PBEsol gives Si diffusion along the Σ5 (210)[001] symmetric tilt grain boundary in bcc Mo (remark: the same calculation in r2SCAN missed its lab check) an E_m of the substitutional Si–Mo vacancy pair along [001] of 1.64 eV, an E_m of the substitutional Si–Mo vacancy pair along [1-20] of 2.74 eV and a diffusion barrier of the Si interstitial or interstitialcy along [001] of 1.35 eV.